formula	symmetry	system	theory	result
C₄NbTi₃	No. 47	-	LDA	N(E) within ~0.2 eV of EF 0.257 states/eV per atom
TiPt	Cmcm	-	HSE06	N(E) within ~0.2 eV of EF 0.450 states/eV per atom; Fermi-surface average of vF 2.822 10⁵ m/s
AlNi₂Si	No. 225	with the lattice vectors of Ru₂AlSi	LDA	N(E) within ~0.2 eV of EF 0.356 states/eV per atom; Fermi-surface average of vF 6.991 10⁵ m/s; maximum atom-resolved spin moment 0.000 Bohr magnetons
Cl₆MoNa	No. 148	-	LDA	N(E) within ~0.2 eV of EF 0.719 states/eV per atom; spin polarization near EF 92.91 %; maximum atom-resolved spin moment 0.809 Bohr magnetons
AlCoCuIr	No. 216	-	PBEsol	N(E) within ~0.2 eV of EF 1.044 states/eV per atom; Fermi-surface average of vF 2.736 10⁵ m/s; spin polarization near EF -60.42 %; polycrystalline shear modulus in the Voigt-Reuss-Hill approximation 78.52 GPa; E_Hill 210.0 GPa; C11 256.0 GPa
Ge₂HfTa₂Zr	No. 107	-1% [110] uniaxial strain	HSE06	N(E) within ~0.2 eV of EF 0.326 states/eV per atom; strain energy Es 2.001 meV per atom; tension-positive uniaxial stress -3.490 GPa
As₃Ga₃NSb	No. 25	with the lattice vectors of Ga₃AlNAs₃	HSE06	N(E) within ~0.2 eV of EF 0.298 states/eV per atom
Al₂Hf₆Pt	No. 189	-1% biaxial strain parallel to (112̄0)	optB86b-vdW	N(E) within ~0.2 eV of EF 0.854 states/eV per atom
CaLaSi₄	No. 164	with the lattice vectors of SrCaSi₄	PBEsol	N(E) within ~0.2 eV of EF 0.359 states/eV per atom; free-carrier plasma energy averaged over all directions 4.129 eV; ωp (basal plane) 4.582 eV; c-axis unscreened plasma energy 3.026 eV; mean ρ0 × λ over crystal directions 19.20 10⁻¹⁶ Ω m²; ρλ figure of merit for basal-plane transport 15.82 10⁻¹⁶ Ω m²
AsCTiW	No. 187	-	optB88-vdW	N(E) within ~0.2 eV of EF 0.428 states/eV per atom
AgAuSc	No. 107	+2% [110] uniaxial strain	WC	N(E) within ~0.2 eV of EF 0.386 states/eV per atom; Fermi-surface average of vF 5.351 10⁵ m/s
InGa2N2As	Imm2	+1.5% biaxial strain in the (001) plane	r2SCAN	N(E) within ~0.2 eV of EF 0.092 states/eV per atom; strain energy Es 3.166 meV per atom; mean biaxial stress (tension positive) 2.068 GPa